Computed values

Al_6 on F-terminated TiN(111), F filling every site of the next N layer, lowest-energy flat-lying configuration / r2SCAN+rVV10 (remark: an idealized termination) / shortest intracluster Al–Al distance 2.57 Å / d_min to surface F 2.94 Å / Bader net charge on the supported cluster (positive = electron-deficient) 0.34 e / Hirshfeld net spin population N↑ − N↓ of the cluster 0.2 μB / cluster/support interaction energy with the isolated cluster kept at its adsorbed geometry (positive for attraction) 0.88 eV